Computed values

compound  symmetry  case  theory  remark  result
bare Ni(111)  -  ordered monolayer of C6H6O (R-OH → RO* + ½ H2, R = phenyl), 4.81 molecules per nm², 2 per cell  optB88-vdW on rev-vdW-DF2 geometries  this kind of calculation missed its lab check; such changes were mostly too negative; noisy by about 0.05 eV  ΔWF upon coating -1.37 eV
Zn at the coincidence interface of W(001) with TiN(001)  -  one solute atom per 0.80 nm², matched at 8:9 surface cells, rotated by 45°, TiN strained by -0.2% and -0.2%  RPBE  not checked against measurements; an idealized interface, with no sites tried inside the TiN  minimum segregation energy over all sites, relative to a substitutional site in bulk W (negative if bound) -1.60 eV
sinoite (Si2N2O)  -  B_Si-O_N associate, charge -1, spin 1/2, about C1 symmetry, nucleus: Si with 1 O at 1.65 Å and 3 N at 1.69 to 1.75 Å, 3.07 Å from the atom with the most spin  PBEsol on HSE06 geometries  this charge is never the stable one  spin density integrated over the atom's Voronoi cell 0.040 electrons
gas-phase dissociative electron attachment e⁻ + AlMe2(iPr-amd) → AlMe(iPr-amd) + CH3⁻  -  iPr-amd: N,N'-diisopropylacetamidinato  ωB97M-V//ωB97X-D3(BJ)  not checked against measurements  0 K thermochemical threshold energy 3.76 eV
3C-SiC  F-43m  C_Si-N_C associate, 3C, Q = 0 e, C3v geometry  RPBE at r2SCAN's lattice  -  mean C–C distance (defect C to 3 neighbours) 1.562 Å; ⟨d(N–Si)⟩ over 3 Si neighbors of the defect N 1.783 Å
bare Ir(111)  -  O atom (in C2CoNO3; bonded to N) of reacted Co(CO)3(NO) (split into C2CoNO3 (on Ir) and CO (on Ir)), coverage 0.98 per nm²  RPBE ΔSCF on r2SCAN+rVV10 geometries  its lab check passed, but had no case like this; other products may be lower  EB(O 1s) (EF = 0, calibrated to one experimental line) 531.33 eV
wurtzite GaN  P63mc  interstitial Ta, net spin 1 μB at charge +2 and 0 μB at charge +1, in a metastable form at charge +2  DFT (r2SCAN)  the same atoms are lower as another defect; the carrier changes its orbital on the way; such barriers missed their lab check, and real ones can be far lower  classical electron-capture energy barrier from the crossing of the configuration-coordinate curves, initial charge +2 0.03 eV; electron capture barrier from Marcus theory (initial charge state +2) 0.02 eV
m-ZrO2  -  Se_O center, on O bonded to 3 Zr at 2.09 Å on average, magnetization 0 μB per cell at charge +2 and 1 μB per cell at charge +1, not the lowest-energy form at charge +2  HISS  it has rearranged away from the named sites; one charge is never the lowest (negative U); such values missed their lab check  emission FWHM at 0 K for electron capture in charge state +2 0.56 eV
HCOOH* → HCO* + OH* step on acac-precovered Rh(111) (1.3 acac nm⁻²)  -  1.57 nm² cell, acac: acetylacetonate  rev-vdW-DF2  this method missed its lab check on clean surfaces' barriers; the barrier may be too high, as the path starts above the reactants' lowest state  energy barrier for the surface reaction from the adsorbed initial state 0.59 eV; reverse activation energy relative to the separately adsorbed products 0.71 eV
surface-hydroxylated (0001) α-Al2O3 (areal density of bridging OH = 15.3 nm⁻²)  -  O atom (in C3NiO3; bonded to C; one of 3 alike) of the adsorbed product of the step Ni(CO)4 → Ni(CO)3* + CO, adsorbate coverage of 0.73 per nm²  r2SCAN ΔSCF on r2SCAN+rVV10 geometries  not checked against measurements; the product may have lower forms; less sure, as electrons probably drifted into a level that the hole pulls down  chemical shift ΔEb of the oxygen 1s binding energy relative to oxygen bonded to carbon in Ni(CO)4 vapour -2.14 eV; final-state term of ΔBE(O 1s) vs. gas-phase Ni(CO)4 (reference O bonded to C) -1.00 eV
Ni2Si  Pnma  In migration by the vacancy mechanism, on Ni's site, paired with a vacancy of Ni, axes b < a < c, rich limits set by the pure elements or spontaneous vacancies, ignoring other compounds  RPBE on r2SCAN geometries  the same calculation in r2SCAN missed its lab check; diffusion in real samples may be far faster  Ea for diffusion, equilibrium cv, Ni-rich 1.99 eV; Ea for diffusion, equilibrium cv, Si-rich 1.22 eV
t-Hf0.5Zr0.5O2 (100) slab in vacuum (P42/nmc, 8 cation layers)  -  hkl relative to a 3.6 Å × 3.6 Å × 5.2 Å cell, alternating Hf and Zr cation planes, each surface covered with 4 H2O per 37 Å² cell  one-shot HSE06 on r2SCAN+rVV10 orbitals and geometries  not checked against measurements; the bare film is only metastable; it may have no barrier to the lower form; some molecules are loosely bound and turn easily; sensitive to the arrangement of H; only metastable  change in ionization potential relative to the bare film (from the bulk VBM, averaged over both surfaces) 0.14 eV
amorphous Ga-Zn oxide (Ga:Zn = 2:1)  -  O atom (neighbours Ga at 1.86 Å (which has 4 O), Ga at 1.88 Å (4 O), Zn at 1.95 Å (4 O); 2.94 Å from the defect) at an O vacancy (charge +2; the missing O was bonded to 2 Ga and 1 Zn; nearest metals Ga at 2.3 Å, Ga at 2.5 Å, Ga at 2.6 Å, Zn at 3.1 Å and Ga at 3.4 Å)  r2SCAN with half a core hole  such values missed their lab check; a learned potential made the glass  chemical shift of the O K absorption edge onset vs. the same atom with the defect absent -0.01 eV; O K-edge absorption centroid shift relative to the same atom without the defect 0.22 eV
amorphous oxide of Ga and Zn in the atomic ratio 1:1  -  O atom (bonded to 3 Ga and 1 Zn at 1.90 to 2.33 Å), melt-quench model no. 8, without defects  r2SCAN with semicore states  such values missed their lab check; a learned potential made the glass  electric quadrupole coupling constant C_Q of the O-17 nucleus -2.94 MHz
CH2C adsorbed on Al/Cu-terminated η2-CuAl(001) (axes b < c < a)  -  -  rev-vdW-DF2  -  shortest C–Al bond length between adsorbate and surface 2.03 Å; adsorbate C–C bond length 1.34 Å; C–H bond length in the adsorbate 1.10 Å
amorphous Ga-Zn oxide (Ga:Zn = 1:5)  -  Zn atom (neighbours O at 1.92, 1.96, 2.00 and 2.08 Å; nearest metal Zn at 2.99 Å), defect-free, quenched sample 6  HSE06 ΔSCF on r2SCAN geometries  not checked against measurements; a learned potential made the glass  EB(Zn 2p) − ⟨EB(Zn 2p, defect-free film)⟩ -0.17 eV